* scandium-doped HfO2 in the polar Pca2_1 phase, Sc on 6.25% of cation sites with compensating V_O on 1.56% of O sites, (111) film, +2% biaxial strain, Hf30Sc2O63 SQS cell, homogeneous polarization switching with polar and spacer layers interchanged: LDA (remark: not checked against measurements) energy of the reversed state relative to the start, with the dopants left in place 6.7 meV per formula unit, spontaneous polarization (half the charge switched along c) 47.7 μC/cm²
* ZrSiO4 glass, reaction Si-O + H2 → Si-H + H-O of one molecule with one Si-O bond, at one 1.67 Å bond picked for a low product, with the attacked Si bonded to 4 O, and the leaving O to 1 Si and 2 Zr at angles of 98° and 105° to the bond, before the molecule comes: r2SCAN+rVV10 (remark: a learned potential made the glass) Bader charge of the attacked Si 3.22 e, Bader charge of the leaving O -1.48 e
* the reaction Ni(CH2CHCH2)(Cp)* → Ni(CH2CHCH2)* + (Cp)* on Si-terminated NiSi2(111) precovered with 5.2 CH2CHCH2 per nm², 1.15 nm² cell: optB88-vdW//rev-vdW-DF2 (remark: the same calculation in rev-vdW-DF2 missed its lab check on clean surfaces' barriers; counts from the reactant's rearranged layer; the top may be too high, as its layer is in a higher form than the reactant's; the search may have missed a lower arrangement of the layer; a lower path may have been missed; only an estimate, as no saddle converged) energy of the transition state relative to the gas-phase reactant 3.42 eV
* a single Al adatom at a B step (with a triangular microfacet), with Ta in every second site of its edge, of Al(111): transition-state theory on PBEsol with r2SCAN+rVV10's prefactor (remark: the same calculation in r2SCAN+rVV10 missed its lab check on barriers; the added element's arrangement is assumed) rate per path of descending the step by a hop (25 °C) 6.4e+08 s⁻¹, rate per path of descending the step by a hop (100 °C) 3.4e+09 s⁻¹, rate per path of descending the step by a hop (250 °C) 2.3e+10 s⁻¹, rate per path of descending the step by a hop (400 °C) 6.6e+10 s⁻¹
* Mg3CdTe4 [P-43m], Sb_Cd, ordered alloy, under the most favorable growth conditions for the defect, Δμ_Sb = 0 eV and Δμ_Cd = -0.81 eV relative to the elemental phases: r2SCAN+rVV10 with HSE06 band edges (remark: not checked against measurements) formation energy with Fermi level at valence band top (charge +2) -0.24 eV, formation energy with Fermi level at valence band top (charge +1) -0.02 eV, formation energy with Fermi level at valence band top (charge 0) 1.67 eV, formation energy with Fermi level at valence band top (charge -1) 3.88 eV, formation energy with Fermi level at valence band top (charge -2) 6.79 eV, formation energy with Fermi level at valence band top (charge -3) 9.99 eV
* zirconium diboride (ZrB2) [P6/mmm], AlB2-type crystal, [2-1-10] tensile test, cell otherwise free to relax: r²SCAN stiffness of the softest long-wavelength acoustic wave (at 7.5% tensile strain) 144.2 GPa, stiffness of the softest long-wavelength acoustic wave (at 10% tensile strain) 56.5 GPa
* A-type lanthana, F_O, O sublattice position coordinated by 6 La atoms, mean separation 2.73 Å, total spin magnetization 0 μB (charge state +1), 1 μB (charge state 0): DD-r2SCAN (remark: such values missed their lab check) vertical photoionization energy (electron release from charge 0) 1.58 eV
* O-doped SiGe (F-43m, 3.7×10²⁰ cm⁻³, 1.56% of Si sites substituted), ordered alloy host, periodically repeated neutral impurities of 3m point symmetry, r2SCAN lattice of the dopant-free host, spin-orbit coupling not included: r²SCAN (remark: not checked against measurements; another form is close in energy, and other methods may prefer it) calculated mean energy of the impurity band in the gap (above the valence band edge) 0.62 eV, calculated bottom of the impurity band in the gap (above the valence band edge) 0.36 eV, calculated top of the impurity band in the gap (above the valence band edge) 0.76 eV, filling of the impurity band in the gap 0.0 %, share on O of the impurity band in the gap 5 %, share on O's neighbors of the impurity band in the gap 43 %
* amorphous Ga-Zn-O with Ga:Zn = 1:2, Ga atom (bonded to 4 O at 1.82 to 1.92 Å), defect-free quenched configuration #3: LAK on r2SCAN geometries (remark: such values missed their lab check; a learned potential made the glass) quadrupole coupling C_Q of ⁷¹Ga 21.7 MHz
* 4H-silicon carbide, Be_Si–B_C complex, lowest-energy configuration for each charge state: HSE (remark: not checked against measurements) transition level above the valence band top at a hydrostatic volume change of -1.5% (-1/-2) 2.122 eV, transition level above the valence band top at a hydrostatic volume change of +1.5% (-1/-2) 2.125 eV, transition level above the valence band top at -2% biaxial strain in the (001) plane (-1/-2) 2.088 eV, transition level above the valence band top at +2% biaxial strain in the (001) plane (-1/-2) 2.025 eV, transition level above the valence band top at -1% strain under uniaxial stress along [100] in the most favourable orientation (-1/-2) 2.075 eV, transition level above the valence band top at +1% strain under uniaxial stress along [100] in the most favourable orientation (-1/-2) 2.097 eV
* zinc-blende gallium phosphide, Vac_Ga–O_P complex, 0 charge state, C_3v configuration: r²SCAN mean distance from O to 3 Ga neighbours (for the defect's O, 64-site cell, one k-point) 1.994 Å, net spin moment 2 μB
* AuAl2 [Fm-3m], C at a vacancy of Au near Au on Al's site: RPBE (remark: not checked against measurements) formation energy relative to that of C on Al's site -1.83 eV
* reaction 7 Al(C2H5)3(g) + [NiCl2]2(g) → Ni2Al3(s) + 4 Al(C2H5)2Cl(g) + 13 C2H4(g) + 13/2 H2(g): rev-vdW-DF2 (remark: this method missed its lab check, putting depositions too far uphill) electronic reaction energy 1.78 eV, reaction free energy with each gas at 1 bar (200 °C) -9.09 eV, reaction free energy with each gas at 1 bar (300 °C) -10.98 eV, reaction free energy with each gas at 1 bar (400 °C) -12.86 eV
* freestanding Hf0.5Zr0.5O2 membrane with (111) faces and 6 cation layers, derived from the polar oIII polymorph (Pca2_1), polar axis c, Hf and Zr in alternate planes, with 1 × (OH⁻ added on the positive face and H⁺ added on the negative face), doped with 1 Sr for Hf and 1 O vacancy per 45 Å² cell, dopants in the outermost cation layer at the polarization's positive face: one-shot HSE06 on r2SCAN+rVV10 orbitals and geometries (remark: not checked against measurements; includes a lasting rearrangement of the host; sensitive to the arrangement of H; the k-mesh can miss a band edge) ionisation energy (polarization's positive face) 6.72 eV, ionisation energy (polarization's negative face) 7.03 eV, electron affinity (polarization's positive face) 1.11 eV, electron affinity (polarization's negative face) 1.42 eV, calculated band gap (counting any surface states) 5.62 eV
* wurtzite gallium nitride, Sn_Ga–Fe_Ga complex, charge +1, spin 5/2, about Cs symmetry, nucleus: Ga with 4 N at 1.92 to 1.97 Å, 3.23 Å from the atom with the most spin, mean of 2 alike: r2SCAN on HSE06 geometries net spin on the atom (in its Voronoi cell) 0.011 electrons
* diffusion of the Si vacancy along the coincidence interface of Si-terminated CoSi2(111) with Ru(0001), matched at 7:13 surface cells, rotated by 5.2°, Ru strained by 2% and 2%: GGA-PBEsol (remark: the same calculation in r2SCAN missed its lab check; an idealized interface) migration barrier in the easiest direction minus the bulk's, plus the segregation energy -0.91 eV